- CsKLiP (space group R3m, No. 160): r2SCAN+rVV10 (remark: doubtful: it relaxed to a cell whose proportions differ from the given one's by over 8%) conduction-band effective mass 0.17 m_0
- NaLaIn2Cl6 (space group R3, No. 146): DFT-PBEsol (remark: doubtful: two programs disagree under PBEsol) conduction-band effective mass 9.33 m_0
- NaAgF2 (space group P21/m, No. 11): DFT-r2SCAN conduction-band effective mass 0.61 m_0
- In2GaAl2N5 (space group Imm2, No. 44): DFT-PBEsol conduction-band effective mass 0.15 m_0
- La2NSeF (space group C2/m, No. 12): DFT-PBEsol conduction-band effective mass 0.85 m_0
- ordered CdS0.4Te0.6 (space group Imm2, No. 44): DFT-PBEsol (remark: doubtful: the gap is so narrow that the bands may be inverted) conduction-band effective mass 0.06 m_0
- KRhSe2 (space group R-3m, No. 166): DFT-r2SCAN conduction-band effective mass 0.34 m_0
- Ga4S4TeSe (space group Imm2, No. 44): DFT-r2SCAN conduction-band effective mass 0.45 m_0
- Mg2HgZn5S8 (space group P3m1, No. 156): DFT-PBEsol conduction-band effective mass 0.19 m_0
- RaSrSTe (space group R3m, No. 160): DFT-r2SCAN conduction-band effective mass 0.42 m_0
- LiGeP (space group P3m1, No. 156): DFT-r2SCAN conduction-band effective mass 0.39 m_0
- BaMg4O5 (space group C2/m, No. 12): DFT-PBEsol conduction-band effective mass 0.38 m_0